berndtite (SnS2) (P-3m1), -3% equibiaxial strain in (0001) | r2SCAN+D3(BJ) | energy relative to the unstrained structure 23.17 meV atom⁻¹ | mean biaxial stress (tension positive) -5.593 GPa
GaAlP2 (R3m), -0.75% biaxial strain in the (0001) plane | r2SCAN+D3(BJ) | energy relative to the unstrained structure 1.603 meV atom⁻¹ | mean biaxial stress (tension positive) -1.610 GPa
Bi1 O2 Y2 (I4/mmm), uniaxially strained by +1.5% along [100] | PET-OMat-S (machine-learned potential) | energy relative to the unstrained structure 1.439 meV atom⁻¹ | tension-positive uniaxial stress 1.489 GPa
Mo2 S1 Se2 Te1 (R3m), +2.4% equibiaxial strain in (0001) | rVV10 | energy relative to the unstrained structure 13.99 meV atom⁻¹ | mean biaxial stress (tension positive) 4.171 GPa
ScAlPAs (R3m), +1% biaxial strain in the (11-20) plane | PBEsol | energy relative to the unstrained structure 1.620 meV atom⁻¹ | mean biaxial stress (tension positive) 1.093 GPa
I5 In4 Rb1 (I4/m), +0.75% equibiaxial strain in (001) | PBEsol | energy relative to the unstrained structure 0.628 meV atom⁻¹ | mean biaxial stress (tension positive) 0.318 GPa
Ba2 Sb1 (I4/mmm), -1.5% axial strain along [110] at fixed cross-section | PBEsol | energy relative to the unstrained structure 1.346 meV atom⁻¹ | tension-positive uniaxial stress -0.713 GPa
V4FeW3 (Im-3m), +1.8% shear strain between [110] and [001] | PET-OMAD-S (machine-learned potential) | energy relative to the unstrained structure 1.006 meV atom⁻¹ | shearing stress (τ) 1.332 GPa